According to PBEsol on rescaled r²SCAN geometries, cleavage along a (001) plane doped with Al at Mo sites in molybdenum disilicide in I4/mmm, no. 139 (C11b structure, 2.44 Al per nm² or 1 per 4 primitive cells of the plane, charge-neutral cell, cleaved between atomic planes 1.33 Å apart, Si-terminated on both sides) (remark: not checked against measurements) has a change in the rigid work of separation per Al atom (from the pure crystal's) of -1.75 eV, a peak traction (in rigid separation, estimated at r2SCAN's peak opening) of 32.1 GPa and a relative change in the peak traction (from the pure crystal's, estimated at r2SCAN's peak opening) of -10.4 %.